Computed values

[r²SCAN+rVV10] CaTe(100) (Fm3̄m)/HfO₂(001) (P4₂/nmc): work of interfacial separation = 0.76 J/m^2, d_min (film–substrate) = 2.25 Å, potential step due to the interface dipole = -0.42 eV
[r²SCAN+rVV10] MoSe₂(0001) (P6₃/mmc)/Sm₂O₂Te(101) (I4/mmm): work of interfacial separation = 0.50 J/m^2, d_min (film–substrate) = 3.09 Å, potential step due to the interface dipole = 1.36 eV